First-principles data

compound & case & method & remark & result \\
\hline
initially bare Cu(111) after adding 9.1 Cl per nm² & one impact of a neutral 25 eV Ar atom, incident along the normal, aimed at a point 0.1 Å from the highest Cu atom, on a line that passes 1.83 Å from Cl 1.6 Å above the top and 1.97 Å from Cl 1.6 Å above the top, slab at 0 K, depths below the host's highest atom, negative above it & r2SCAN molecular dynamics & one trajectory, not a mean & kinetic energy of the projectile (at 1.2 fs) 25.02 eV; kinetic energy of the projectile (at 7.1 fs) 24.85 eV; kinetic energy of the projectile (at 13.1 fs) 23.80 eV; kinetic energy of the projectile (at 19.3 fs) 19.85 eV; kinetic energy of the projectile (at 26.5 fs) 12.70 eV; kinetic energy of the projectile (at 38.6 fs) 1.65 eV \\
bare a-Al$_{2}$O$_{3}$ & one impact of a neutral 50 eV Ar atom, incident along the normal, aimed at a point 0.1 Å from the highest Al atom, on a line that passes 0.10 Å from Al 0.5 Å below the top and 1.69 Å from O at the top, slab at 0 K, depths below the host's highest atom, negative above it & r2SCAN molecular dynamics & one trajectory, not a mean; a learned potential made the glass & kinetic energy of the projectile (at 39.1 fs) 1.13 eV; kinetic energy of the projectile (at 65.2 fs) 1.34 eV; kinetic energy of the projectile (at 89.1 fs) 1.38 eV; kinetic energy of the projectile (at 113.2 fs) 1.43 eV; kinetic energy of the projectile (at 136.3 fs) 1.43 eV \\